DFT results

Task: estimate the HSE06 result for N on the O site (NO) in β-gallium sesquioxide (charge 0, spin 1/2, on the O site with 3 Ga at a mean 1.87 Å, about Cs symmetry, nucleus: O with 3 Ga at 1.84 to 1.95 Å, 2.95 Å from the atom with the most spin).
Answer: principal ¹⁷O hyperfine value (smallest in size) -0.31 MHz, principal ¹⁷O hyperfine value (middle in size) -0.32 MHz, principal ¹⁷O hyperfine value (largest in size) -13.1 MHz and core-polarization part of the isotropic ¹⁷O hyperfine coupling 3.37 MHz

Task: estimate the HSE06 result for N on the O site paired with the In vacancy (NO–VIn) in indium gallium zinc oxide (space group #10) (Ga and Zn ordered in rows, charge 0, spin 1, on the In site with 6 O at a mean 2.19 Å and the O site with 1 Ga and 3 In at a mean 2.15 Å, about C1 symmetry, nucleus: O with 1 Zn at 2.02 Å and 3 In at 2.13 to 2.17 Å, 2.97 Å from the atom with the most spin).
Answer: principal ¹⁷O hyperfine value (smallest in size) -5.00 MHz, principal ¹⁷O hyperfine value (middle in size) -6.95 MHz, principal ¹⁷O hyperfine value (largest in size) -11.4 MHz and core-polarization part of the isotropic ¹⁷O hyperfine coupling 2.09 MHz

Task: estimate the HSE06 result for the Si vacancy paired with H at an interstitial site (V_Si–H_i) in quartz (silicon(IV) oxide) (space group #154) (charge -2, spin 1/2, about C1 symmetry, nucleus: O with 2 Si at 1.60 to 1.81 Å, part of the defect, 2.49 Å from the atom with the most spin).
Answer: principal ¹⁷O hyperfine value (smallest in size) -13.1 MHz, principal ¹⁷O hyperfine value (middle in size) -13.2 MHz, principal ¹⁷O hyperfine value (largest in size) -28.9 MHz and core-polarization part of the isotropic ¹⁷O hyperfine coupling 3.69 MHz

Task: estimate the HSE06 result for interstitial O next to interstitial O in monoclinic ZrO2 (space group P21/c) (charge +1, spin 1/2, about C1 symmetry, nucleus: O with 1 O at 1.36 Å and 3 Zr at 2.20 to 2.39 Å, 1.36 Å from the atom with the most spin).
Answer: principal ¹⁷O hyperfine value (smallest in size) 10.3 MHz, principal ¹⁷O hyperfine value (middle in size) 16.1 MHz, principal ¹⁷O hyperfine value (largest in size) -84.6 MHz and core-polarization part of the isotropic ¹⁷O hyperfine coupling 24.2 MHz

Q: What does HSE06 give for Pt on the Zn site (PtZn) in zincite (zinc monoxide) (charge +1, spin 1/2, about Cs symmetry, nucleus: O with 4 Zn at 1.97 to 1.98 Å, 5.2 Å from the atom with the most spin, mean of 2 alike) (remark: rough, as it's sensitive to the k-mesh)?
A: The principal ¹⁷O hyperfine value (smallest in size) is -2.70 MHz, the principal ¹⁷O hyperfine value (middle in size) is -2.71 MHz, the principal ¹⁷O hyperfine value (largest in size) is -6.14 MHz and the core-polarization part of the isotropic ¹⁷O hyperfine coupling is 0.85 MHz.

Task: estimate the HSE06 result for Mg on the Al site paired with H at an interstitial site (Mg_Al–H_i) in α-aluminum(III) oxide (space group #167) (charge +2, spin 1, about C1 symmetry, nucleus: O with 4 Al at 1.88 to 2.03 Å, 4.47 Å from the atom with the most spin).
Answer: principal ¹⁷O hyperfine value (smallest in size) 1.63 MHz, principal ¹⁷O hyperfine value (middle in size) 1.80 MHz, principal ¹⁷O hyperfine value (largest in size) -39.1 MHz and core-polarization part of the isotropic ¹⁷O hyperfine coupling 11.3 MHz

Q: What does HSE06 give for Cu on the Hf site (CuHf) in ordered Hf0.5Zr0.5O2 (space group #7) (polar orthorhombic phase, Hf and Zr in alternate (001) planes, charge 0, spin 3/2, about C1 symmetry, nucleus: O with 1 Cu at 2.05 Å, 2 Zr at 2.13 to 2.33 Å and 1 Hf at 2.24 Å, 2.05 Å from the atom with the most spin) (remark: a lower, rearranged state exists)?
A: The principal ¹⁷O hyperfine value (smallest in size) is -7.97 MHz, the principal ¹⁷O hyperfine value (middle in size) is -8.20 MHz, the principal ¹⁷O hyperfine value (largest in size) is -32.6 MHz and the core-polarization part of the isotropic ¹⁷O hyperfine coupling is 6.62 MHz.

Q: What does HSE06 give for Al on the Hf site paired with F on the O site (AlHf–FO) in m-hafnium(IV) oxide (charge +1, spin 1/2, on the O site with 3 Hf at a mean 2.08 Å, about C1 symmetry, nucleus: O with 3 Hf at 2.05 to 2.15 Å, 2.67 Å from the atom with the most spin) (remark: a lower, rearranged state exists)?
A: The principal ¹⁷O hyperfine value (smallest in size) is 1.22 MHz, the principal ¹⁷O hyperfine value (middle in size) is 1.52 MHz, the principal ¹⁷O hyperfine value (largest in size) is -32.2 MHz and the core-polarization part of the isotropic ¹⁷O hyperfine coupling is 9.36 MHz.

Q: What does HSE06 give for the O vacancy (VO) in zircon-type hafnium(IV) silicate (charge +1, spin 1/2, about Cs symmetry, nucleus: O with 1 Si at 1.61 Å and 2 Hf at 2.13 to 2.29 Å, 1.61 Å from the atom with the most spin, mean of 2 alike) (remark: this charge is never the stable one)?
A: The principal ¹⁷O hyperfine value (smallest in size) is -20.3 MHz, the principal ¹⁷O hyperfine value (middle in size) is -20.9 MHz, the principal ¹⁷O hyperfine value (largest in size) is -48.4 MHz and the core-polarization part of the isotropic ¹⁷O hyperfine coupling is 7.08 MHz.

Task: estimate the HSE06 result for interstitial O in hexagonal La2O3 (space group P-3m1) (charge +1, spin 1/2, about Ci symmetry, nucleus: O with 1 O at 1.32 Å and 3 La at 2.55 to 2.60 Å, part of the defect and with the most spin, mean of 2 alike) (remark: this charge is never the stable one).
Answer: principal ¹⁷O hyperfine value (smallest in size) 37.9 MHz, principal ¹⁷O hyperfine value (middle in size) 41.1 MHz, principal ¹⁷O hyperfine value (largest in size) -193 MHz and core-polarization part of the isotropic ¹⁷O hyperfine coupling 63.7 MHz